DFT results

compound	space group	theory	volume [Å^3/atom]
InFe7N2	Fm-3m, #225	r2SCAN	11.4